First-principles data

According to r2SCAN on HSE06 geometries, a Hf substitutional on Si (HfSi) in β-Si3N4 (charge -1, spin 1/2, about Cs symmetry, nucleus: Si with 4 N at 1.67 to 1.77 Å, 2.95 Å from the atom with the most spin) has a net spin on the atom (in its Voronoi cell) of 0.011 electrons.
According to r2SCAN+rVV10, a Pca2_1 Hf0.5Zr0.5O2 (010) slab in vacuum (6 cation layers) (polar axis c, Hf and Zr in alternate planes, at -1.5% biaxial strain, bare) (remark: this method missed its lab check) has a change from the bulk in the spacing between cation layers 1 and 2 (counted from the surface, mean of both faces) of -2.7 %, a change from the bulk in the spacing between cation layers 2 and 3 (counted from the surface, mean of both faces) of 0.2 % and a change from the bulk in the spacing between cation layers 3 and 4 (counted from the surface, mean of both faces) of -0.5 %.
At the HSE06 (partly with r2SCAN force constants) + T-matrix and Boltzmann transport level, a Ta substitutional on Al (TaAl) in wurtzite AlN [P63mc, no. 186] (neutral, 2 unpaired electrons, 1e20 defects/cm³) (remark: the same calculation in r2SCAN missed its lab check; leaves out scattering by the defect's spin or reorientation) shows a mean phonon-defect scattering rate from the mass change alone (2 THz) of 7.0 ns⁻¹, a mean phonon-defect scattering rate from the mass change alone (3 THz) of 120 ns⁻¹, a mean phonon-defect scattering rate from the mass change alone (4 THz) of 540 ns⁻¹, a mean phonon-defect scattering rate from the mass change alone (6 THz) of 88 ns⁻¹, a mean phonon-defect scattering rate from the mass change alone (8 THz) of 58 ns⁻¹ and a mean phonon-defect scattering rate from the mass change alone (12 THz) of 76 ns⁻¹.
According to rev-vdW-DF2, the reaction SiClF3* → SiClF2* + F* on Si-terminated C49-TiSi2(021) (axes a < c < b) (remark: not checked against measurements) has a reaction energy (each species adsorbed separately) of -0.49 eV.
According to CCSD(T)//ωB97X-D3(BJ), gaseous SiHMeCl2 (name: dichloro(methyl)silane) (remark: the ion is at best metastable) has an adiabatic electron affinity of -0.01 eV.
At the transition-state theory on ωB97M-V//r2SCAN+rVV10 level, SiHCl3 adsorbed on Si0.5Ge0.5(100)(2×1) at 1 ML H coverage (one H on each dimer atom) (1.22 nm² cell) (remark: not checked against measurements; one random arrangement of the alloy) shows a log10 of the rate constant of molecular desorption in s⁻¹ (150 °C) of 12.4.
At the scalar-relativistic r2SCAN level, an isolated pair of neutral S and K atoms (lowest electronic state found) shows a highest occupied orbital energy (1.6 Å apart) of -2.83 eV, a highest occupied orbital energy (1.8 Å apart) of -3.91 eV, a highest occupied orbital energy (2 Å apart) of -4.79 eV and a highest occupied orbital energy (2.2 Å apart) of -4.49 eV.
According to rev-vdW-DF2, the fragmentation of adsorbed RuCl2(CO) into RuCl2 and CO adspecies on Al-terminated RuAl(100) (remark: the saddle has no imaginary mode on a rigid slab) has a Ru-C distance in the transition state (breaking bond) of 3.99 Å, a net Bader charge on the adsorbate in the transition state of -2.61 e and a zero-point correction to the forward barrier of -0.03 eV.
At the ωB97M-V/C-PCM//B3LYP-D4 level, the aqueous reaction HBr + Hf(OH)3(OHf(OH)3) → HfBr(OH)3 + Hf(OH)4 (undissociated molecules at 1 mol/L in pure water, no explicit solvent) (remark: checked against only a few measurements) shows a Gibbs energy of reaction at 25 °C of -38.9 kJ/mol.
According to RPBE//r2SCAN+rVV10, the removal of one surface atom as AuBr3(g) on initially clean Au(100) after adsorption of 8.9 Br atoms per nm² (1.34 nm² cell) (remark: not checked against measurements; a rebuilt layer, which a real surface needn't reach; an upper bound) has a removal energy (at the easiest site found, with any ligands taken from the surface) of 0.41 eV.
At the CCSD(T)//PBE0-D3(BJ) level, the gas-phase reaction ZrCl3(OEt) → ZrCl3(OH) + C2H4 (remark: not checked against measurements) shows a reaction enthalpy at 298 K of 71.3 kJ/mol.
At the PBE0-D3(BJ)/SMD//B3LYP-D4 level, silicon–oxygen bond rupture by the combined action of HF and HCl in water for the Si(OSiH3)2(CH3)–OSiH3 cluster representing a low-k organosilicate (3 further explicit waters, etchant at 1 mol/L, its parts already together, associative path) (remark: this method missed its lab check) shows a Gibbs energy barrier at 25 °C (largest rise from the reactants or any minimum reached first) of 85.5 kJ/mol and a log10 of the Eyring rate per bond in s⁻¹ (25 °C, 1 mol/L of preassociated etchant) of -2.2.